Q: What does r²SCAN + spin-orbit coupling give for free carriers (electrons) in ordered Cs₀.₅Li₀.₅F in C2/c?
A: The Seebeck coefficient at 300 K and a carrier concentration of 1e+18 cm⁻³ is -406 μV/K, the Seebeck coefficient at 300 K and a carrier concentration of 1e+19 cm⁻³ is -215 μV/K and the Seebeck coefficient at 300 K and a carrier concentration of 1e+20 cm⁻³ is -69 μV/K.

Task: estimate the DFT-r2SCAN result for IrP₃O₉ in P1̄.
Answer: electron polaron coupling constant α 2.76, stabilisation energy of the electron polaron 278 meV, m*_pol (electron) 4.3 m₀, Frohlich coupling strength for holes 4.74 and average LO phonon energy 97 meV